First-principles data

interstitial O at the asymmetric 31° grain boundary (-5 -3 4)/(-3 2 1) in θ-CuAl2, site ranked 80 of 88 from the most stable by a learned potential, 0.91 solute atoms per nm² by DFT (r2SCAN) (remark: not checked against measurements) => energy change on segregation from the most stable site in bulk CuAl₂ (negative for binding) 1.73 eV